First-principles data

Task: estimate the HSE06 result for a strontium monovacancy in ordered SrZr0.75Ti0.25O3 [P-1, #2] (on the 2i (0.0, 0.48, 0.74) site) (remark: further charges may be stable).
Answer: ε(+2/0) − Ev 0.59 eV, Ec − ε(+2/0) 3.65 eV, ε(0/−2) − Ev 1.06 eV and Ec − ε(0/−2) 3.18 eV

Task: estimate the r²SCAN with HSE06 band edges result for Ba on Zn's site in BaZnO2 [P3121].
Answer: ε(+1/0) − Ev 0.93 eV and Ec − ε(+1/0) 3.01 eV

Q: What does DD-RSH-CAM give for a native oxygen interstitial in monoclinic zirconium(IV) oxide?
A: The ε(+2/+1) − Ev is 1.64 eV, the Ec − ε(+2/+1) is 4.63 eV, the ε(+1/0) − Ev is 1.69 eV, the Ec − ε(+1/0) is 4.59 eV, the ε(0/−2) − Ev is 3.23 eV and the Ec − ε(0/−2) is 3.05 eV.

Task: estimate the HSE06 result for Cl on O's site in BaTi2O5 [Pnma] (site 4c at 0.1 0.25 0.92) (remark: further charges may be stable).
Answer: ε(+1/0) − Ev 3.94 eV and Ec − ε(+1/0) 0.60 eV

Q: What does DD-RSH-CAM give for a strontium monovacancy in ordered Sr0.25Ca0.75HfO3 [Pm, #6] (remark: further charges may be stable)?
A: The ε(+4/+3) − Ev is 0.98 eV, the Ec − ε(+4/+3) is 6.53 eV, the ε(+3/+2) − Ev is 1.28 eV, the Ec − ε(+3/+2) is 6.24 eV, the ε(+2/−1) − Ev is 1.99 eV and the Ec − ε(+2/−1) is 5.52 eV.

Q: What does DD-RSH-CAM give for boron incorporated on the tungsten sublattice in 2H-tungsten(IV) selenide (remark: further charges may be stable)?
A: The ε(0/−1) − Ev is 0.64 eV and the Ec − ε(0/−1) is 0.88 eV.

Q: What does DD-RSH-CAM give for Zr on Sc's site in ZnSc2O4 [Fd-3m] (remark: further charges may be stable)?
A: The ε(+1/0) − Ev is 6.29 eV and the Ec − ε(+1/0) is 0.12 eV.

Q: What does r²SCAN with HSE06 band edges give for substitutional arsenic in open-framework elemental silicon (Si24) [Cmcm, #63] (8f site at (0, 0.24, 0.05))?
A: The ε(+1/0) − Ev is 1.00 eV and the Ec − ε(+1/0) is 0.03 eV.
When Si (Fd-3m) is measured, the defect level below the conduction band is 0.054 eV (for As, donor, shallow) and the defect level below the conduction band is 0.054 eV (for As, shallow donor).